DFT results

Calculations on the reaction Mn(CO)₅(g) + e⁻ → Mn(CO)₄⁻(g) + CO(g) with PBE0-D3(BJ)//ωB97X-D3(BJ) (remark: not checked against measurements) yield a thermochemical threshold at 0 K of -0.31 eV.
With r2SCAN ΔSCF, we obtain for a Zn atom (with a share of the trapped electrons; neighbours O at 2.01, 2.05 and 2.14 Å; nearest metal Ga at 2.42 Å; 3.24 Å from the defect) at interstitial H (charge -1; as a hydroxyl; nearest metals Zn at 2.4 Å, Zn at 2.6 Å, In at 2.8 Å, Zn at 3.2 Å and In at 3.3 Å) in low-density a-InGaZnO<sub>4</sub> model with ρ = 5.53 g·cm⁻³ (remark: not checked against measurements; a learned potential made the glass; metals trap two of the electrons, and in HSE06 such forms are almost never as stable as charge +1; without the cell's charged background, about 0.2 eV higher per unit of positive charge) a core-electron binding energy shift ΔCEBE of Zn 2p from the Zn mean in the defect-free film of 0.01 eV.
With r2SCAN+rVV10, we obtain for the reaction O-H* + MoO2Cl2 → O-MoO2Cl* + HCl on OH/4H-SiC(0001) (one OH on every first-layer Si) (0.98 nm² periodic slab model) (remark: on the hexagonally stacked one of this polytype's two terraces) a d<sub>TS</sub>(H–Cl) of the bond formed in the reaction of 1.65 Å, a d<sub>TS</sub>(Mo–O) of the bond formed in the reaction of 1.94 Å, an O–H separation at the saddle point for the bond that breaks of 1.10 Å, a Mo–Cl separation at the saddle point for the bond that breaks of 2.59 Å, a lower limit on the imaginary-mode wavenumber at the TS of 39 1/cm and a zero-point correction to the TS energy referenced to the separated reactants of -0.07 eV.
With RPBE at r2SCAN's lattice, we obtain for a silicon dopant on a hafnium site neighboring the nitrogen interstitial in monoclinic HfO<sub>2</sub> (C1 geometry, q = +1) a d<sub>min</sub>(N–O) at the defect of 1.420 Å and an average distance between the defect Si atom and 3 neighboring O atoms of 1.646 Å.
Calculations on H loss from cyclo[CH(SiH<sub>3</sub>)CHCHCHCH]* to the surface, giving cyclo[CH(SiH<sub>2</sub>)CHCHCHCH]* + H*, on Co/Si-terminated CoSi(100) with harmonic transition-state theory on optB88-vdW//rev-vdW-DF2 (remark: the same calculation in rev-vdW-DF2 missed its lab check on barriers; the barrier may be too low, as DFT didn't follow the whole path; it probably has a faster way to split) yield a log10(k<sub>f</sub>/s⁻¹) at 200 °C of 11.9, a log10(k<sub>f</sub>/s⁻¹) at 300 °C of 12.1, a log10(k<sub>f</sub>/s⁻¹) at 400 °C of 12.4, a log₁₀(k_−1/s⁻¹), reverse step, per site with θ = 1 for each reacting adsorbate, T = 300 °C of 9.0 and a log₁₀ of the surface reaction probability per collision from the gas phase at 300 °C of 0.0.
With a collision-limit estimate on CCSD(T)//PBE0-D3(BJ), we obtain for the gas-phase reaction [InCl2(NEt2)]2 → 2 InCl2(NEt2) (remark: not checked against measurements) an upper-bound log10 k(p→∞) at 200 °C, with k in s⁻¹ of -6.9, an upper-bound log10 k(p→∞) at 300 °C, with k in s⁻¹ of -1.9 and an upper-bound log10 k(p→∞) at 400 °C, with k in s⁻¹ of 1.6.
Calculations on an O atom (in C2H6AlO; bonded to H and Al; accepting an H bond from O) of the adsorbed product of the step O-AlEt2* + H2O → O-AlEt(OH)* + C2H6 (earlier: AlEt3 monomer binds at O-H and loses Et as C2H6) on hydroxylated (0001) surface of α-Al<sub>2</sub>O<sub>3</sub> with a bridging OH density of 15.3 nm⁻² (surface coverage 0.73 nm⁻²) with PBEsol ΔSCF on r2SCAN+rVV10 geometries (remark: its lab check passed, but had no case like this; the product may have lower forms) yield a binding energy E<sub>b</sub> of the oxygen 1s level with respect to the vacuum level of the surface without adsorbates (calibrated to one measured line) of 535.92 eV and an O 1s core-level shift with respect to the substrate line of 1.58 eV.
With scalar-relativistic r2SCAN, we obtain for a single gas-phase pair of neutral Cu and Ge atoms (energetically most favorable electronic state identified) a HOMO eigenvalue at an interatomic distance of 1.2 Å of -5.35 eV, a HOMO eigenvalue at an interatomic distance of 1.3 Å of -5.14 eV, a HOMO eigenvalue at an interatomic distance of 1.4 Å of -4.98 eV, a HOMO eigenvalue at an interatomic distance of 1.5 Å of -4.77 eV, a HOMO eigenvalue at an interatomic distance of 1.6 Å of -4.65 eV and a HOMO eigenvalue at an interatomic distance of 1.8 Å of -4.50 eV.